First-principles data

At the r²SCAN+rVV10 level, AlSi2Se6 in I-42d shows a ΔHf of -0.5 eV per atom.
At the r²SCAN level, the titanium beryllium boride Ti3BeB5 in R32 shows a ΔHf of -1.0 eV per atom.
According to r²SCAN, Al4Fe2Ga2Ru9Ta in C2/m has a ΔHf of -0.5 eV per atom.
According to r²SCAN, the gadolinium tungsten nitride GdWN3 in Pna21 has a ΔHf of -1.2 eV per atom.
At the HSE06+D3 level, BrGaS in Pmn21 shows a ΔHf of -0.9 eV per atom.
According to GGA-PBEsol, TaBe2 in Fd-3m has a ΔHf of -0.2 eV per atom.
At the HSE level, AlNO2Zr in P63/mmc shows a ΔHf of -2.4 eV per atom.
At the r²SCAN level, the tungsten iron carbide W6Fe6C in Fd-3m shows a ΔHf of 0.0 eV per atom.
At the r²SCAN level, CoGe2LiMgNi in Pmm2 shows a ΔHf of -0.3 eV per atom.
At the r²SCAN level, the lead hafnium titanium oxide Pb2HfTiO6 in P4mm shows a ΔHf of -2.6 eV per atom.
At the r²SCAN+rVV10 level, the tin tungsten sulfide Sn3W4S11 in P3 shows a ΔHf of -0.7 eV per atom.
According to r²SCAN, MgAg3 in P63/mmc has a ΔHf of -0.1 eV per atom.
According to r²SCAN+rVV10, the manganese hafnium sulfide MnHf4S8 in F-43m has a ΔHf of -1.7 eV per atom.
According to r²SCAN, V3WN4 in P-6m2 has a ΔHf of -1.1 eV per atom.
According to r²SCAN+rVV10, AsCdGaS in I212121 has a ΔHf of -0.5 eV per atom.
At the r²SCAN level, the Mg-Rh-Pd compound Mg4RhPd in I422 shows a ΔHf of -0.5 eV per atom.
According to r²SCAN, MgHfO2F2 in Cmmm has a ΔHf of -3.7 eV per atom.
At the r²SCANh level, AsPZn in Pna21 shows a ΔHf of -0.3 eV per atom.
At the r²SCAN level, La2Si2P5H in P21 shows a ΔHf of -0.8 eV per atom.
According to rev-vdW-DF2, the lanthanum iodide LaI2 in I4/mmm has a ΔHf of -1.5 eV per atom.
At the HSE level, the silver copper aluminum selenide AgCuAl2Se4 in I-42m shows a ΔHf of -0.8 eV per atom.
At the HSE level, the copper mercury titanium selenide Cu6HgTi2Se8 in P-4m2 shows a ΔHf of -0.6 eV per atom.
At the r²SCAN+U level, Ag2FeMn3Ni4O24P6 in C2 shows a ΔHf of -2.1 eV per atom.
According to HSE, stannite-type Cu2SiTe4Zn has a ΔHf of -0.3 eV per atom.
At the r²SCANh level, the lead bismuth telluride PbBiTe4 in R-3m shows a ΔHf of -0.2 eV per atom.
According to r²SCAN, GeMg6O8 in Fm-3m has a ΔHf of -2.8 eV per atom.
According to r²SCAN+rVV10, I4In3Sc3Te4 in R3m has a ΔHf of -0.9 eV per atom.
According to HSE, the cesium tin bismuth antimonide CsSn3BiSb2 in Pnma has a ΔHf of -0.2 eV per atom.
At the r²SCAN level, Al2Au2Ba2O5Sr in I212121 shows a ΔHf of -2.5 eV per atom.
According to r²SCAN, LaO6SbSi in P-6c2 has a ΔHf of -2.7 eV per atom.
At the r²SCAN+rVV10 level, LiSn2S4 in Fd-3m shows a ΔHf of -0.7 eV per atom.
At the r²SCAN level, HfTi2N2 in Immm shows a ΔHf of -1.7 eV per atom.